{"formula": "Th4N4BrCl3", "sg": "No. 107", "xc": "r2SCAN meta-GGA", "static permittivity": 23}
{"formula": "K2Na2ZrS3Se", "sg": "No. 8", "xc": "r2SCAN meta-GGA", "static permittivity": 5}
{"formula": "MgZn5S3Se3", "sg": "No. 156", "xc": "r2SCAN meta-GGA", "static permittivity": 9}
{"formula": "BaSrH2N2", "sg": "No. 38", "xc": "r2SCAN meta-GGA", "static permittivity": 17}
{"formula": "NaLiCdTiO4", "sg": "I-4", "case": "+3% biaxial strain in the (001) plane", "xc": "DFT (PBEsol)", "static permittivity": 9}
{"formula": "Ca4TeSF4", "sg": "No. 12", "xc": "DFT (PBEsol)", "static permittivity": 10}
{"formula": "Ga2TeS2", "sg": "No. 109", "xc": "DFT (PBEsol)", "static permittivity": 10}
{"formula": "wurtzite-kesterite Ag2ZnSiS4", "case": "+3% biaxial strain parallel to (010), zero out-of-plane strain", "xc": "r2SCAN meta-GGA", "static permittivity": 10}
{"formula": "NaAlSbH", "sg": "No. 160", "xc": "DFT (PBEsol)", "static permittivity": 16}
{"formula": "Rb2CaCdF6", "sg": "No. 225", "xc": "r2SCAN meta-GGA", "static permittivity": 12}
{"formula": "silica", "sg": "No. 20", "xc": "r2SCAN+D4", "static permittivity": 4, "lab value": "SiO2 (amorphous): static permittivity 3.9 (298 K)"}
{"formula": "potassium hexachlorotitanate", "sg": "No. 164", "xc": "r2SCAN meta-GGA", "static permittivity": 11}
{"formula": "Mg2AsN3", "sg": "No. 36", "xc": "r2SCAN meta-GGA", "static permittivity": 9}
{"formula": "Mg2Cd3SSe4", "sg": "No. 160", "case": "-0.75% (0001) biaxial strain", "xc": "r2SCAN meta-GGA", "static permittivity": 8}
{"formula": "LiAl2NbO6", "sg": "R3", "xc": "DFT (PBEsol)", "static permittivity": 15}
{"formula": "Rb2PdF2Br2", "sg": "No. 25", "xc": "DFT (PBEsol)", "static permittivity": 6}